Simulation summary

r2SCAN meta-GGA run on LaCoGeN (space group P4/nmm) finished: mean density of states in a window of roughly ±0.2 eV centred on EF = 0.454 states/eV per atom
r2SCAN meta-GGA run on Pd5Ag (space group C2/m), +1% (001) biaxial strain finished: mean density of states in a window of roughly ±0.2 eV centred on EF = 1.626 states/eV per atom, E_strained − E_unstrained = 2.525 meV atom⁻¹, avg. in-plane stress (+ = tension) = 2.513 GPa
r2SCAN meta-GGA run on Hf2Ti2Mn3Ir (space group Pmmm), +1.6% (100) biaxial strain, out-of-plane dimension fixed (remark: doubtful) finished: mean density of states in a window of roughly ±0.2 eV centred on EF = 0.668 states/eV per atom, spin polarization near the Fermi level = -75.87 %, maximum spin magnetic moment on a single atom = 1.329 Bohr magnetons
DFT (PBEsol) run on LaCoSb (space group I41md) finished: mean density of states in a window of roughly ±0.2 eV centred on EF = 1.075 states/eV per atom, G_VRH = 17.54 GPa, Hill-averaged Young's modulus = 49.57 GPa, C11 = 124.6 GPa, C12 = 61.82 GPa, C13 = 90.29 GPa
DFT (PBEsol) run on eta2-AlCu (space group C2/m), +2.25% (001) biaxial strain finished: mean density of states in a window of roughly ±0.2 eV centred on EF = 0.213 states/eV per atom, avg. in-plane stress (+ = tension) = 4.993 GPa
DFT (PBEsol) run on Ag2Zn3Ga3 (space group R32) finished: mean density of states in a window of roughly ±0.2 eV centred on EF = 0.181 states/eV per atom
DFT (PBEsol) run on YAu2Zn5 (space group Immm), -1.5% (001) biaxial strain finished: mean density of states in a window of roughly ±0.2 eV centred on EF = 0.347 states/eV per atom, E_strained − E_unstrained = 3.141 meV atom⁻¹, avg. in-plane stress (+ = tension) = -1.731 GPa
HSE06 hybrid DFT run on PbHgSe2 (space group Amm2) finished: mean density of states in a window of roughly ±0.2 eV centred on EF = 0.162 states/eV per atom, mean Fermi speed = 5.326 10⁵ m/s
r2SCAN meta-GGA run on NaAu2PO4 (space group I-42m) finished: mean density of states in a window of roughly ±0.2 eV centred on EF = 0.093 states/eV per atom
r2SCAN meta-GGA run on CoPt2Ni5 (space group I4/mmm), -1.5% uniaxial strain along [001] finished: mean density of states in a window of roughly ±0.2 eV centred on EF = 0.972 states/eV per atom, spin polarization near the Fermi level = -64.67 %, maximum spin magnetic moment on a single atom = 2.114 Bohr magnetons
HSE06 hybrid DFT run on In4GaSb5 (space group R-3m) finished: mean density of states in a window of roughly ±0.2 eV centred on EF = 0.515 states/eV per atom
HSE06+D3(BJ) run on Pt3S2Se2Te2 (space group P3m1) finished: mean density of states in a window of roughly ±0.2 eV centred on EF = 0.271 states/eV per atom
r2SCAN meta-GGA run on IrNiPd4 (space group Amm2), +1.5% (001) biaxial strain, out-of-plane dimension fixed finished: mean density of states in a window of roughly ±0.2 eV centred on EF = 1.046 states/eV per atom, spin polarization near the Fermi level = -26.18 %, maximum spin magnetic moment on a single atom = 1.204 Bohr magnetons
vdW-DF run on LaFeSi3 (space group I4mm) finished: mean density of states in a window of roughly ±0.2 eV centred on EF = 0.464 states/eV per atom
r2SCAN meta-GGA run on Pd2B (space group I4/mcm) finished: mean density of states in a window of roughly ±0.2 eV centred on EF = 0.367 states/eV per atom
r²SCAN+rVV10 run on chromium(II) oxide (space group P42/mmc) (remark: not the ground state) finished: mean density of states in a window of roughly ±0.2 eV centred on EF = 0.273 states/eV per atom, mean Fermi speed = 4.861 10⁵ m/s, spin polarization near the Fermi level = -33.05 %, maximum spin magnetic moment on a single atom = 3.218 Bohr magnetons